Calculated properties

r2SCAN on HSE06 geometries predicts that the In–Au complex (In_Si–Au_Si) in c-silicon (q = +1, S = 1/2, approximate Cs symmetry) has a total net spin on gold atoms of 0.13 electrons, a total net spin on indium atoms of 0.01 electrons and a total net spin on silicon atoms of 0.86 electrons.